Computed values

DD-RSH-CAM predicts that a lithium substitutional in diamond cubic silicon has a zero phonon line (hole capture at charge -1) of 0.62 eV, a relaxation energy (hole capture at charge -1) of 0.13 eV, a mean phonon energy (hole capture at charge -1) of 44 meV, a lower bound on the Huang Rhys factor (hole capture at charge -1) of 3.0, a classical barrier to nonradiative capture (hole capture at charge -1) of 0.44 eV and an emission peak if radiative (hole capture at charge -1) of 0.49 eV.
HSE gives phosphorus at an interstitial site in sellaite (magnesium fluoride) (remark: a lower state may be missing; this method missed its lab check on levels) a zero phonon line (electron capture at charge +2) of 4.85 eV, a relaxation energy (electron capture at charge +2) of 2.36 eV, a mean phonon energy (electron capture at charge +2) of 55 meV, a lower bound on the Huang Rhys factor (electron capture at charge +2) of 42.8, a classical barrier to nonradiative capture (electron capture at charge +2) of 0.66 eV and an emission peak if radiative (electron capture at charge +2) of 2.49 eV.
r²SCAN with HSE06 band edges gives B on O's site in ZnInGaO4 (R3m) (on the 3a site with 3 Ga neighbours at a mean 1.91 Å) (remark: an unsure finite-size correction) a zero phonon line (electron capture at charge +5) of 1.59 eV, a relaxation energy (electron capture at charge +5) of 0.76 eV, a mean phonon energy (electron capture at charge +5) of 24 meV, a lower bound on the Huang Rhys factor (electron capture at charge +5) of 31.7, a classical barrier to nonradiative capture (electron capture at charge +5) of 0.23 eV and an emission width at 300 K (electron capture at charge +5) of 0.48 eV.
DD-RSH-CAM gives Cu on Cd's site in wurtzite CdSe (P63mc) (remark: this method missed its lab check on levels) a zero phonon line (electron capture at charge 0) of 0.44 eV, a relaxation energy (electron capture at charge 0) of 0.22 eV, a mean phonon energy (electron capture at charge 0) of 20 meV, a lower bound on the Huang Rhys factor (electron capture at charge 0) of 11.3 and a classical barrier to nonradiative capture (electron capture at charge 0) of 0.05 eV.
DD-RSH-CAM predicts that I on Se's site in 2H-WSe2 (P63/mmc) (remark: this method missed its lab check on levels) has a zero phonon line (hole capture at charge 0) of 1.22 eV, a relaxation energy (hole capture at charge 0) of 0.07 eV, an emission peak if radiative (hole capture at charge 0) of 1.15 eV and an emission width at 300 K (hole capture at charge 0) of 0.14 eV.
HSE predicts that titanium at an interstitial site in zinc blende aluminum arsenide (F-43m) (remark: a lower state may be missing; this method missed its lab check on levels) has a zero phonon line (electron capture at charge +2) of 1.37 eV, a relaxation energy (electron capture at charge +2) of 0.16 eV, a mean phonon energy (electron capture at charge +2) of 40 meV, a lower bound on the Huang Rhys factor (electron capture at charge +2) of 3.9, a classical barrier to nonradiative capture (electron capture at charge +2) of 2.35 eV and an emission peak if radiative (electron capture at charge +2) of 1.21 eV.
HSE predicts that a substitutional zirconium impurity at the gallium site in zinc blende gallium arsenide (remark: this method missed its lab check on levels) has a zero phonon line (hole capture at charge 0) of 1.05 eV, a relaxation energy (hole capture at charge 0) of 0.10 eV, an emission peak if radiative (hole capture at charge 0) of 0.94 eV and an emission width at 300 K (hole capture at charge 0) of 0.17 eV.
r²SCAN with HSE06 band edges + a polaron self-interaction correction predicts that a substitutional silicon impurity at the scandium site in Al7ScN8 (Cm) (alloy with ordered site occupancies) (remark: this method missed its lab check on levels) has a zero phonon line (hole capture at charge 0) of 4.97 eV, a relaxation energy (hole capture at charge 0) of 0.69 eV, a mean phonon energy (hole capture at charge 0) of 79 meV, a lower bound on the Huang Rhys factor (hole capture at charge 0) of 8.8, a classical barrier to nonradiative capture (hole capture at charge 0) of 6.64 eV and an emission width at 300 K (hole capture at charge 0) of 0.58 eV.
HSE predicts that a substitutional sodium impurity at the gallium site in cubic gallium phosphide has a zero phonon line (electron capture at charge -1) of 1.43 eV, a relaxation energy (electron capture at charge -1) of 0.22 eV, a mean phonon energy (electron capture at charge -1) of 27 meV, a lower bound on the Huang Rhys factor (electron capture at charge -1) of 8.2, a classical barrier to nonradiative capture (electron capture at charge -1) of 1.65 eV and an emission peak if radiative (electron capture at charge -1) of 1.21 eV.
DD-RSH-CAM predicts that Cr on Zn's site in zinc-blende ZnSe (F-43m) (remark: this method missed its lab check on levels) has a zero phonon line (electron capture at charge +1) of 2.67 eV, a relaxation energy (electron capture at charge +1) of 0.43 eV, a mean phonon energy (electron capture at charge +1) of 25 meV, a lower bound on the Huang Rhys factor (electron capture at charge +1) of 17.1, a classical barrier to nonradiative capture (electron capture at charge +1) of 2.96 eV and an emission peak if radiative (electron capture at charge +1) of 2.24 eV.
HSE gives Ta on Hf's site in monoclinic HfO2 (P21/c) (remark: this method missed its lab check on levels) a zero phonon line (hole capture at charge 0) of 4.56 eV, a relaxation energy (hole capture at charge 0) of 0.87 eV, a mean phonon energy (hole capture at charge 0) of 80 meV, a lower bound on the Huang Rhys factor (hole capture at charge 0) of 10.9, a classical barrier to nonradiative capture (hole capture at charge 0) of 3.90 eV and an emission peak if radiative (hole capture at charge 0) of 3.69 eV.
r²SCAN+rVV10 with HSE06 band edges gives a substitutional silicon impurity at the molybdenum site in rhombohedral molybdenum disulfide a zero phonon line (hole capture at charge -2) of 0.76 eV, a relaxation energy (hole capture at charge -2) of 0.03 eV and an emission width at 300 K (hole capture at charge -2) of 0.09 eV.